Q: What does r²SCAN give for the (001) surface of Cr9CoB6 (I4/m) (slab: large)?
A: The DFT-r2SCAN adsorption energy of atomic fluorine is -1.932 eV.

Task: estimate the r²SCAN result for Ti3TlN2 (P63/mmc).
Answer: average volume per atom 12.9 Å³ per atom

Q: What does derived from HSE06, and from the study of doping limits (r2SCAN+rVV10, against HSE06's band edges) give for CuInSiTe4 (I-4)?
A: The energy difference between the n-type and p-type doping limits is 0.58 eV.

Q: What does r²SCAN give for Bi4Te5S (R-3m)?
A: The E_f is -0.30 eV per atom.

Q: What does the study of a defect (r2SCAN, against HSE06's band edges) give for N on S's site in Ag2CdSiSe2S2 (C2)?
A: The defect formation enthalpy at mid-gap EF under the growth conditions most favourable to the defect is 2.65 eV.

Q: What does r2SCAN+rVV10 give for BaLa2Te3 (P-3m1)?
A: The average volume per atom is 36.4 Å³ per atom.

Q: What does GGA-PBEsol give for MoVC (P3m1)?
A: The shear modulus G is 154 GPa and the Young's modulus is 387 GPa.

Q: What does r²SCAN give for L12 Pt3Cu (Pm-3m)?
A: The shear modulus G is 77 GPa and the Young's modulus is 209 GPa.

Q: What does r²SCAN give for TiPb3O5 (P21/m)?
A: The net magnetization is 0.00 μ_B/atom.

Task: estimate the r²SCAN result for TlTcO3 (Pm-3m).
Answer: average volume per atom 12.3 Å³ per atom

Task: estimate the r²SCAN result for Ni3Ta (Pmmn).
Answer: mass density 12.36 g/cm^3, energy above the lowest-energy combination of other phases -68 meV per atom, crystal binding energy relative to isolated atoms 5.82 eV per atom and electronic density of states at the Fermi level N(EF) 0.59 per eV per atom

Q: What does r2SCAN+rVV10 give for InGa2AlO6 (Cm)?
A: The average volume per atom is 10.9 Å³ per atom.

Task: estimate the r²SCAN result for Mo2W5V4 (C2/m).
Answer: bulk modulus K 268 GPa

Task: estimate the r2SCAN+rVV10 result for Cd2Ge2SbAs3 (C2).
Answer: shear modulus G 28 GPa and Young's modulus 73 GPa

Task: estimate the r²SCAN result for a neutral Zn vacancy in ZnIn2SnP4 (I-4) (Zn-rich).
Answer: E_form 3.47 eV

Q: What does r2SCAN+rVV10 give for AgSeO3Br (P-1)?
A: The calculated minimum direct band gap is 0.58 eV.